Computed values

calcium fluoride (CaF2) (Fm-3m), Ar interstitial / r2SCAN meta-GGA / argon Bader net charge at a total defect charge of 0: 0.00 e